We ran DFT (r2SCAN) on Cu2Mn3O8 (C2/m) and found that its mass of O2 liberated in step 1 per unit mass of starting material is 2.5 %.
We ran DFT (r2SCAN) on monoclinic HgCd5O6 (C2/m) and found that its mass of O2 liberated in step 1 per unit mass of starting material is 1.9 %.
When triclinic Cu3Mo2O9 (P-1) is calculated with DFT (r2SCAN), the mass of O2 liberated in step 1 per unit mass of starting material is 3.0 %.
When tetragonal Er2NpO6 (P4_2/mnm) is calculated with r2SCAN+U, the mass of O2 liberated in step 1 per unit mass of starting material is 1.0 %.